Simulation summary

CH3-functionalized a-SiO2 with 4.1 Si-CH3 sites per nm², C atom (in a molecule with no bond to the surface; bonded to 3 H and O; one of 3 alike) of intact adsorbed SiPh(OMe)3, coverage 0.69 per nm² by r²SCAN ΔSCF on r²SCAN+rVV10 geometries (remark: not checked against measurements; one small patch, and a learned potential made the glass) → initial-state part of the C 1s shift (relative to C bonded to 3 H and O in gaseous SiPh(OMe)3) -0.06 eV
fully strained Si0.5Ge0.5 epilayer on (001)-oriented silicon, Ge atom (bonded to 1 Si at 2.40 Å and 2 Ge at 2.44 to 2.58 Å; 2.1 Å from the defect's centre; 6.3 Å into the Si0.5Ge0.5 from the interface) at a Si vacancy (charge 0; 4.9 Å into the Si0.5Ge0.5 from the interface) in a stack by r²SCAN ΔSCF on HSE06 geometries (remark: atoms' shifts narrowly missed their lab check; one small model of the interface) → Ge 2p CLS vs. the mean BE in the defect-free Si0.5Ge0.5 interior -0.18 eV
reduced-density amorphous InGaZnO4 (ρ = 5.24 g cm⁻³), O atom (neighbours Ga at 1.84 Å (which has 4 O), Ga at 1.88 Å (3 O), In at 2.07 Å (5 O); 2.97 Å from the defect) at an O vacancy (charge 0; the missing O was bonded to 1 In, 1 Ga and 1 Zn; nearest metals Ga at 1.5 Å, Zn at 1.7 Å, In at 2.3 Å, Zn at 3.0 Å and Zn at 3.2 Å) by LAK with a full core hole on r²SCAN geometries (remark: such values missed their lab check; a learned potential made the glass; the structure isn't a minimum in HSE06) → change in oxygen K-edge X-ray absorption onset energy from that of the same atom without the defect -0.56 eV, O K-edge XAS centroid shift vs. the same atom in the defect-free structure -0.01 eV
Si3H8* + Cl* → SiH3SiH2SiH2* + HCl* step on the (100) surface of CoSi, Co/Si-terminated and precovered with 8.5 Cl per nm², 1.17 nm² cell by harmonic transition-state theory on rev-vdW-DF2 (remark: this method missed its lab check on clean surfaces' barriers; the surface itself rearranges; it may split as it lands; the layer rearranges into a higher form than its reference, and a lower one may exist; the barrier may be too high, as the path starts above the reactants' lowest state) → log10 k_fwd (s⁻¹ per site, unit coverages) at 200 °C -8.9, log10 k_fwd (s⁻¹ per site, unit coverages) at 300 °C -5.4, log10 k_fwd (s⁻¹ per site, unit coverages) at 400 °C -3.0